| formula | symmetry | method | ratio of electrical conductivity to relaxation time at 600 K without doping [×10¹⁸ per Ω m s] | ratio of electrical conductivity to relaxation time at 900 K without doping [×10¹⁸ per Ω m s] |
|---|---|---|---|---|
| monoclinic ScBi3S6 | P2_1/m, #11 | HSE06 + SOC | 0.00013 | 0.0069 |